Computed values

We ran transition-state theory on r2SCAN+rVV10 on the reaction Ge2H6 → Ge2H5* + H* (with the H going to the surface's N, opening one of the surface's Si-N bonds) on amorphous Si3N4 with surface densities of 4.3 NH2 and 4.3 NH per nm² (in-plane cell area 1.16 nm², pressure of the gas 10 Pa) (remark: this method missed its lab check on sticking probabilities; its edge-sharing tetrahedra may be unusually reactive; one patch of a glass that a learned potential made; the slab has a lower form; with estimated vibrations) and found that its activation energy for reaction out of the adsorbed state from the Arrhenius equation at 250 °C is 0.77 eV, its log10(A / s⁻¹) for the reaction from the adsorbed state at 250 °C is 12.8, its log10 of the rate constant from the adsorbed state in s⁻¹ at 250 °C is 5.4, its log10(k_−1/s⁻¹) for the reverse step at 250 °C is 9.4 and its base-10 logarithm of the per-site forward rate in s⁻¹ at 250 °C, assuming no reverse reaction is -2.6.
When the reaction HfCp(NMe2)3 → C11H22HfN3* + H* (by C-H scission; HfCp(NMe2)3 = (cyclopentadienyl)tris(dimethylamido)hafnium) at a full inhibitor layer of ethanol (bound by EtOH → C2H5O* + ½ H2; 5.7 per nm²) on clean (0001) facet of Ru (in-plane cell area 1.57 nm², pressure of the gas 10 Pa) is calculated with transition-state theory on optB88-vdW//r2SCAN+rVV10 (remark: not checked against measurements; an unconfirmed saddle; the inhibitors move aside, over an unknown barrier; with estimated vibrations), the activation energy for reaction out of the adsorbed state from the Arrhenius equation at 250 °C is 1.56 eV, the log10 of the rate constant from the adsorbed state in s⁻¹ at 250 °C is -6.7 and the log10 of the probability of reaction per gas-surface collision at 250 °C is -19.0.
We ran transition-state theory on ωB97M-V//r2SCAN+rVV10 on the reaction Mo(CO)5* + H2 → Mo(CO)5(H2) (which leaves the surface) on amorphous TiO2 (4.1 OH/nm²) after the reaction Mo(CO)6 → Mo(CO)5* + CO (in-plane cell area 1.46 nm², pressure of the gas 10 Pa) (remark: not checked against measurements; one patch of a glass that a learned potential made) and found that its activation energy for reaction out of the adsorbed state from the Arrhenius equation at 250 °C is 0.72 eV, its log10 of the rate constant from the adsorbed state in s⁻¹ at 250 °C is 4.5, its log10(k_−1/s⁻¹) for the reverse step at 250 °C is 7.6, its Ea,des of the gaseous product at 250 °C (Arrhenius) is 0.60 eV, its lg(k_des/s⁻¹) for gaseous product desorption, T = 250 °C is 12.3 and its log10 of the probability of reaction per gas-surface collision at 250 °C is -8.1.
When the reaction aniline → C6H6N* + H* (by C-H scission, on the surface's metal atoms) on clean TiN (100) facet (in-plane cell area 1.16 nm², pressure of the gas 10 Pa) is calculated with transition-state theory on optB88-vdW//r2SCAN+rVV10 (remark: r2SCAN+rVV10 missed its lab check on sticking probabilities), the activation energy for reaction out of the adsorbed state from the Arrhenius equation at 250 °C is 1.41 eV, the log10 of the rate constant from the adsorbed state in s⁻¹ at 250 °C is -0.9, the log10(k_−1/s⁻¹) for the reverse step at 250 °C is 6.9 and the log10 of the probability of reaction per gas-surface collision at 250 °C is -6.9.
We ran transition-state theory on rev-vdW-DF2//r2SCAN+rVV10 on the reaction O-H* + Mo(NtBu)2(NMe2)2 → O-Mo(NtBu)2(NMe2)* + HNMe2 (Mo(NtBu)2(NMe2)2 = bis(tert-butylimido)bis(dimethylamido)molybdenum) at a full inhibitor layer of acetic acid (bound by AcOH + OH* → C2H3O2* + H2O; 3.4 per nm²) on amorphous SiO2 with 4.1 OH per 100 Å² of surface (in-plane cell area 1.45 nm², pressure of the gas 10 Pa) (remark: not checked against measurements; an unconfirmed saddle; one patch of a glass that a learned potential made; the slab has a lower form; with estimated vibrations) and found that its activation energy for reaction out of the adsorbed state from the Arrhenius equation at 250 °C is 0.63 eV, its log10 of the rate constant from the adsorbed state in s⁻¹ at 250 °C is 5.4 and its log10 of the probability of reaction per gas-surface collision at 250 °C is -11.0.
We ran transition-state theory on rev-vdW-DF2//r2SCAN+rVV10 on the reaction Mo(NtBu)2(NMe2)2 → Mo(NtBu)2(NMe2)* + NMe2* (Mo(NtBu)2(NMe2)2 = bis(tert-butylimido)bis(dimethylamido)molybdenum) at a full inhibitor layer of acetylacetone (enol) (bound by Hacac → C5H7O2* + ½ H2; 2.7 per nm²), less one molecule per cell, on clean (110) facet of W (in-plane cell area 1.48 nm², pressure of the gas 10 Pa) (remark: not checked against measurements; its electronic state is in doubt; with estimated vibrations) and found that its activation energy for reaction out of the adsorbed state from the Arrhenius equation at 250 °C is 0.72 eV, its log10 of the rate constant from the adsorbed state in s⁻¹ at 250 °C is 6.2 and its base-10 logarithm of the per-site forward rate in s⁻¹ at 250 °C, assuming no reverse reaction is -10.7.
We ran transition-state theory on ωB97M-V//r2SCAN+rVV10 on the reaction C6H11O* + H2O → C6H12O + OH* at a full inhibitor layer of 3-hexyne (bound by hexyne + H* → C6H11*; 2.5 per nm²) on amorphous HfO2 with 6.7 OH per 100 Å² of surface (in-plane cell area 1.19 nm², pressure of the gas 10 Pa) (remark: r2SCAN+rVV10 missed its lab check on layers' densities and losses; one patch of a glass that a learned potential made) and found that its activation energy for reaction out of the adsorbed state from the Arrhenius equation at 250 °C is 0.87 eV, its log10 of the rate constant from the adsorbed state in s⁻¹ at 250 °C is 4.4, its log10(k_−1/s⁻¹) for the reverse step at 250 °C is 12.1, its Ea,des of the gaseous product at 250 °C (Arrhenius) is 0.69 eV, its lg(k_des/s⁻¹) for gaseous product desorption, T = 250 °C is 11.7 and its log10 of the probability of reaction per gas-surface collision at 250 °C is -3.9.
We ran transition-state theory on rev-vdW-DF2//r2SCAN+rVV10 on the reaction Hf(NMe2)4 → C8H23HfN4* + H* (by C-H scission; Hf(NMe2)4 = tetrakis(dimethylamido)hafnium) at a full inhibitor layer of acetic acid (bound by AcOH → C2H3O* + O* + ½ H2; 3.9 per nm²) on clean (110) facet of Mo (in-plane cell area 1.54 nm², pressure of the gas 10 Pa) (remark: not checked against measurements; with estimated vibrations) and found that its activation energy for reaction out of the adsorbed state from the Arrhenius equation at 250 °C is 0.84 eV, its log10 of the rate constant from the adsorbed state in s⁻¹ at 250 °C is 1.0 and its log10 of the probability of reaction per gas-surface collision at 250 °C is -11.8.
When the reaction O-H* + HfCl4 → O-HfCl3* + HCl at a full inhibitor layer of acetic acid (bound by AcOH + OH* → C2H3O2* + H2O; 5.6 per nm²), less one molecule per cell, on Cu2O(100) with 5.6 bridging OH per nm² (a model of copper's native oxide) (1.43 nm² cell, gas at 10 Pa) is calculated with transition-state theory on HSE06-D3(BJ)//r2SCAN+rVV10 (remark: not checked against measurements; an unconfirmed saddle; with estimated vibrations), the activation energy for reaction out of the adsorbed state from the Arrhenius equation at 250 °C is 1.35 eV, the log10 of the rate constant from the adsorbed state in s⁻¹ at 250 °C is 0.1 and the log10 of the probability of reaction per gas-surface collision at 250 °C is -0.6.
We ran transition-state theory on r2SCAN+rVV10 on the reaction Ru(EtCp)2 → Ru(EtCp)* + EtCp* (Ru(EtCp)2 = bis(ethylcyclopentadienyl)ruthenium) on clean (0001) facet of Co (in-plane cell area 0.84 nm², pressure of the gas 10 Pa) (remark: this method missed its lab check on sticking probabilities; a higher saddle may lie on the way; a lower, reacted state exists; crowded by its periodic images) and found that its activation energy for reaction out of the adsorbed state from the Arrhenius equation at 250 °C is 0.63 eV, its log10(A / s⁻¹) for the reaction from the adsorbed state at 250 °C is 12.4, its log10 of the rate constant from the adsorbed state in s⁻¹ at 250 °C is 6.3, its log10(k_−1/s⁻¹) for the reverse step at 250 °C is -2.0 and its base-10 logarithm of the per-site forward rate in s⁻¹ at 250 °C, assuming no reverse reaction is 4.1.
We ran transition-state theory on r2SCAN+rVV10 on the reaction O-H* + MoO2Cl2 → O-MoO2Cl* + HCl at a full inhibitor layer of bis(dimethylamino)dimethylsilane (bound by SiMe2(NMe2)2 + H* → SiC4H12N* + C2H7N; 3.1 per nm²) on amorphous Ta2O5 with 4.7 OH per nm² (1.27 nm² cell, gas at 10 Pa) (remark: not checked against measurements; an unconfirmed saddle; one patch of a glass that a learned potential made; the slab has a lower form; with estimated vibrations) and found that its activation energy for reaction out of the adsorbed state from the Arrhenius equation at 400 °C is 1.39 eV, its log10(A / s⁻¹) for the reaction from the adsorbed state at 400 °C is 13.2, its log10 of the rate constant from the adsorbed state in s⁻¹ at 400 °C is 2.8, its log10(k_−1/s⁻¹) for the reverse step at 400 °C is 13.0 and its log10 of the probability of reaction per gas-surface collision at 400 °C is -8.5.
We ran transition-state theory on rev-vdW-DF2//r2SCAN+rVV10 on the reaction O-H* + GaMe3 → O-GaMe2* + CH4 (GaMe3 = trimethylgallium) at a full inhibitor layer of aniline (bound by aniline + OH* → C6H6N* + H2O; 4.5 per nm²) on amorphous Al2O3 with 7.2 OH per nm² (1.11 nm² cell, gas at 10 Pa) (remark: not checked against measurements; one patch of a glass that a learned potential made; the slab has a lower form; with estimated vibrations) and found that its activation energy for reaction out of the adsorbed state from the Arrhenius equation at 250 °C is 1.47 eV, its log10 of the rate constant from the adsorbed state in s⁻¹ at 250 °C is -5.6, its log10(k_−1/s⁻¹) for the reverse step at 250 °C is 2.7 and its log10 of the probability of reaction per gas-surface collision at 250 °C is -19.4.
When the reaction Hf(NMe2)4 → C8H23HfN4* + H* (by C-H scission; Hf(NMe2)4 = tetrakis(dimethylamido)hafnium) at a full inhibitor layer of butyl(dimethylamino)dimethylsilane (bound by SiMe2(nBu)(NMe2) → SiC8H20N* + ½ H2; 1.3 per nm²), less one molecule per cell, on clean (111) facet of Cu (in-plane cell area 1.48 nm², pressure of the gas 10 Pa) is calculated with transition-state theory on rev-vdW-DF2//r2SCAN+rVV10 (remark: not checked against measurements; with estimated vibrations), the activation energy for reaction out of the adsorbed state from the Arrhenius equation at 250 °C is 0.83 eV, the log10 of the rate constant from the adsorbed state in s⁻¹ at 250 °C is 5.1 and the log10 of the probability of reaction per gas-surface collision at 250 °C is -7.9.
We ran transition-state theory on r2SCAN+rVV10 on the reaction PH2(tBu) → PH(tBu)* + H* (opening one of the surface's Si-Si bonds; PH2(tBu) = (tert-butyl)phosphine) on Si(100)-(2×1):H with one H per dimer atom (in-plane cell area 1.18 nm², pressure of the gas 10 Pa) (remark: this method missed its lab check on sticking probabilities) and found that its activation energy for reaction out of the adsorbed state from the Arrhenius equation at 250 °C is 1.10 eV, its log10(A / s⁻¹) for the reaction from the adsorbed state at 250 °C is 12.1, its log10 of the rate constant from the adsorbed state in s⁻¹ at 250 °C is 1.6, its log10(k_−1/s⁻¹) for the reverse step at 250 °C is 0.6 and its base-10 logarithm of the per-site forward rate in s⁻¹ at 250 °C, assuming no reverse reaction is -8.2.